First-principles data

We ran LAK + Boltzmann transport on the Si termination of MnP-type NiSi(001) with atomic N adsorbed at a coverage of one atom per cell (terminated with the top layer 0.59 Å above the next ((Ni)) layer, surface cell area 103 Å²) (remark: the same calculation in r2SCAN missed its lab check on pure metals; the bare face reconstructs in this cell) and found that its complement of the specularity parameter, 1 - p (0 for specular scattering) is 0.710, its resistivity size-effect coefficient per surface, Δρ × t, thick-film limit, average over current directions is 12.74 μΩ cm nm, its (ρ_film − ρ_0)·t/2 for a thick film with two identical surfaces, j ∥ [010] is 18.64 μΩ cm nm, its (ρ_film − ρ_0)·t/2 for a thick film with two identical surfaces, j ∥ [100] is 6.90 μΩ cm nm, its diffuse scattering cross-section per defect, σ_diff is 29.9 Å² and its increase in ρt over the clean surface, normalized to 1 defect per nm² is 5.36 μΩ cm nm.
When Co(CO)3(NO) adsorbed on Co(0001) is calculated with optB88-vdW//rev-vdW-DF2 (remark: the same calculation in rev-vdW-DF2 missed its lab check on binding energies; a ligand is bound by another atom than usual; some starts fell apart, so it may be short-lived), the ΔG_ads (harmonic approximation, 200 °C, 10 Pa) is -1.27 eV, the ΔG_ads (harmonic approximation, 300 °C, 10 Pa) is -0.95 eV and the ΔG_ads (harmonic approximation, 400 °C, 10 Pa) is -0.64 eV.
When the aqueous equilibrium [TiO(OH)4]²⁻ + Cl⁻ + H⁺ ⇌ [TiO2Cl(OH)]²⁻ + 2 H2O is calculated with ωB97M-V/SMD//B3LYP-D4 with no outer waters and a literature proton hydration energy (remark: not checked against measurements, and ωB97M-V/SMD's mean absolute error on binding constants is 8.1 log units), the logarithmic equilibrium constant log K at 25 °C is 8.1 and the standard Gibbs free energy of reaction at 25 °C is -46.1 kJ/mol.
When a surface O atom (bonded to 2 Al, and to Al of the adsorbate; level with the adsorbate-free surface's top heavy atom) beside the adsorbed product of the step O-H* + AlCl3 → O-AlCl2* + HCl on hydroxylated α-Al2O3(0001) (15.3 bridging OH/nm²) (adsorption density 0.73 nm⁻²) is calculated with r²SCAN+rVV10 (remark: the product may have lower forms), the shortest O-Al bond distance is 1.79 Å, the O-Al bond length (max) is 1.89 Å and the r(O_surf–Al_ads) is 1.73 Å.
We ran LAK on r²SCAN geometries on an In atom (bonded to 6 O at 2.12 to 2.28 Å) in a-In–Ga–Zn–O with cation ratio In:Ga:Zn = 1:1:2 (melt-quench model no. 2, without defects) (remark: such values missed their lab check, which had only other elements; a learned potential made the glass; the sign means little, as η is near 1) and found that its indium-115 quadrupolar coupling C_Q is -134 MHz.
We ran r2SCAN meta-GGA on an N dangling bond (backed by three Si) with added H near the interface of Si3N4 on Si(111) (5.1 angstroms inside the Si3N4 (amorphous) from interface 1) (remark: one site in one model; shallow levels aren't counted; a lower structure may be missing) and found that its equilibrium charge state for any Fermi level position in the Si gap is 0.00 e.
When N substituting for the Si atom at a dangling-bond site (three Si back bonds) near the Al2O3/Si(001) interface (0.9 Å deep in Si, interface 1, top Al2O3/Si(001) interface) is calculated with HISS (remark: one site in one model; shallow levels aren't counted), the equilibrium charge state for any Fermi level position in the Si gap is 0.00 e.
When anatase TiO2 with 1 Ba for Ti and 2 interstitial H in 16 formula units (lowest arrangement found, stress-free, space group C2, the ideal anatase cell's axes a ≤ b) is calculated with DFT (PBEsol) (remark: the same calculation in PBEsol on the r2SCAN+rVV10 structure missed its lab check), the aa component of the electronic dielectric tensor is 6.31, the high-frequency dielectric constant along b is 6.31 and the high-frequency dielectric constant along c is 5.85.
We ran r²SCAN+rVV10//rev-vdW-DF2 on the reaction CHCN* → CH* + CN* on Ni(111) (remark: not checked against measurements) and found that its reaction energy with each species adsorbed separately is -0.31 eV.
When the surface reaction Al(CH3CH(CH2)CH3)2(ads) + TiCl4(ads) → Al(CH3CH(CH2)CH3)2Cl(ads) + TiCl3(ads) on Al-terminated Al3Ti(110) is calculated with rev-vdW-DF2 (remark: further bonds break past the saddle), the TS Ti···Cl distance (bond cleavage) is 3.55 Å, the transition-state Al–Cl distance for the bond being formed is 2.53 Å, the transition-state imaginary-mode wavenumber with immobile slab atoms, sign dropped is 54 cm⁻¹, the net Bader charge of the adsorbate at the transition state is -1.71 e and the ZPE difference between transition state and initial state is -0.01 eV.
We ran r2SCAN meta-GGA on scandium-doped Hf0.5Zr0.5O2 in the polar Pca2_1 phase, Sc on 6.25% of cation sites with compensating V_O on 1.56% of O sites ((001) film, ε_xx = ε_yy = -2%, single SQS cell (Hf15Zr15Sc2O63)) (remark: not checked against measurements) and found that its theoretical E_g (counting any defect levels) is 4.0 eV.
When the etch step (*Si)2(*SiH)SiF + HF(g) → (*Si)(*SiH)SiF2 + *SiH (HF breaking the Si-Si back bond; biaxially strained by +2%) on dimerized Si(100)-(2×1) with one terminal Si-H bond per dimer atom (simulation cell of 1.23 nm²) is calculated with r²SCAN+rVV10 (remark: its k-points omit Γ, so the gap may be too wide), the pre-reaction highest occupied energy level of the slab with respect to vacuum is -5.61 eV and the vacuum-referenced lowest unoccupied eigenvalue of the slab prior to the step is -4.00 eV.
When Sn_Ti at the 180° (100) domain wall in tetragonal BaTiO3 (a, b lattice-matched to SrTiO3, defect charge 0 e, position (0.5, 0.5, 0.5) in fractions of the non-polar parent unit cell, 1 defect/65 Å² of domain wall, wall constrained to stay flat while moving) is calculated with PBEsol on r²SCAN+rVV10 geometries (remark: not checked against measurements), the intrinsic domain-wall motion barrier (no defect) for the same wall area is 0.307 eV.
When the reaction [C4H9S]* + MoCl5 → Cl* + [C4H9S]MoCl4 at a full inhibitor layer of butanethiol (bound by BuSH → C4H9S* + H*; 0.8 per nm²) on amorphous HfO2 with no terminating surface groups (at a gas pressure of 10 Pa, in a 1.19 nm² simulation cell) is calculated with transition-state theory on optB88-vdW//r²SCAN+rVV10 (remark: not checked against measurements; one patch of a glass that a learned potential made; with estimated vibrations), the log10 of net reaction events per site per second at 250 °C, disregarding competing reactions is 1.6, the log10 of net reaction events per site per second at 400 °C, disregarding competing reactions is 3.8 and the log10 of net reaction events per site per second at 550 °C, disregarding competing reactions is 4.0.
We ran HSE06-D3(BJ)//r²SCAN+rVV10 on the reaction MoO2Cl* + H2 → MoHO2* + HCl on AlN(0001) terminated by 75% Al-NH2 and 25% Al-NH3, following the surface step N-H(s) + MoO2Cl2 → N-MoO2Cl(s) + HCl (A = 1.00 nm² per cell) (remark: not checked against measurements; the polar slab has an unscreened field; the precursor's own reaction is doubtful; the reference surface relaxed to a lower form) and found that its activation energy E_a referenced to the adsorbed state is 1.48 eV, its ΔE‡ relative to the separated reactants is 1.37 eV, its E(separated products) − E(separated reactants) is 1.70 eV and its reaction energy between isolated reactants and isolated products, surface annealed is 1.43 eV.
We ran harmonic transition-state theory on optB88-vdW//rev-vdW-DF2 on *SiH2Cl → *SiHCl + *H on NiSi2(111) (Si-terminated) (remark: the same calculation in rev-vdW-DF2 missed its lab check on barriers) and found that its log₁₀ of the forward rate constant k_f (s⁻¹) at 200 °C is 4.1, its log₁₀ of the forward rate constant k_f (s⁻¹) at 300 °C is 5.5, its log₁₀ of the forward rate constant k_f (s⁻¹) at 400 °C is 6.5 and its log10 of the site-normalized backward rate constant in s⁻¹ at unit coverages, 300 °C is 6.4.